Simulation summary

When a Ge–N defect pair (GeSi–NO) in low quartz (silicon(IV) oxide) (in its lowest form at each charge) is calculated with r2SCAN meta-GGA (remark: the supercell may bias an open shell's anisotropy; not checked against measurements), the slope of the formation energy with tensile biaxial strain in the (001) plane (charge +1, Fermi level at the valence band top) is -6 meV/%, the slope of the formation energy with tensile strain under uniaxial stress along [100] (charge +1, Fermi level at the valence band top, minimum over orientations) is -19 meV/% and the slope of the formation energy with tensile strain under uniaxial stress along [100] (charge +1, Fermi level at the valence band top, maximum over orientations) is 7 meV/%.
We ran HSE06 hybrid DFT on a C–La defect pair (CO–LaAl) in α-aluminium oxide in R-3c (in its lowest form at each charge) (remark: the supercell may bias an open shell's anisotropy; not checked against measurements) and found that its slope of the formation energy with tensile biaxial strain in the (001) plane (charge -1, Fermi level at the valence band top) is -863 meV/%, its slope of the formation energy with tensile strain under uniaxial stress along [100] (charge -1, Fermi level at the valence band top, minimum over orientations) is -327 meV/% and its slope of the formation energy with tensile strain under uniaxial stress along [100] (charge -1, Fermi level at the valence band top, maximum over orientations) is -282 meV/%.